DFT results

Compound	Space group	System	Functional	Remark	Result
AlN(10-10) passivated with NH<sub>2</sub> on Al and H on N, one on each top-layer atom	-	reaction N-H* + AlMe2Cl → N-AlMeCl* + CH4 (first ligand exchange), 0.93 nm² cell	HSE06-D3(BJ)//r2SCAN+rVV10	r2SCAN+rVV10 missed its lab check on barriers	activation energy with respect to the adsorbed reactant 1.32 eV; transition state energy with respect to the isolated reactants -0.61 eV; reverse barrier height with respect to the products in their adsorbed state 2.24 eV
alpha-quartz silica	P3<sub>2</sub>21	fluorine-for-oxygen substitution, net spin 1 μB at charge 0 and 0 μB at charge -1, in a metastable form at charge -1	HISS	one charge is never the lowest (negative U); this method missed its lab check	acceptor ionization energy (0/-) 6.89 eV; (0/-) level's depth below the conduction band minimum 2.08 eV